{"formula": "HfZr2As4", "sg": "I-42d, tetragonal", "xc": "r2SCAN+SOC", "volume [Å³ per atom]": 19.3}
{"formula": "Cu5Ga", "sg": "Cmmm", "case": "+2% biaxial strain in the (001) plane, other dimensions held", "xc": "DFT (PBEsol)", "density of states within about 0.2 eV of the Fermi level [states/eV per atom]": 0.328, "energy relative to the unstrained cell [meV/atom]": 9.472, "mean in-plane stress, positive in tension [GPa]": 6.035}